Calculated properties

Formula & System & Method & Remark & d(F–Zn), shortest bond of the F atom, q = +1 [angstrom] & IAO partial charge on F (charge state +1) [e] \\
\hline
an O vacancy with added F near the interface of amorphous Al2O3 on amorphous In3GaZn2O8 & 6.7 Å into the amorphous In3GaZn2O8 from interface 2 & DFT-HSE06 & one site in one model; the defect moves or rebonds away from this site; its depth differs with its charge & 1.975 & -0.67 \\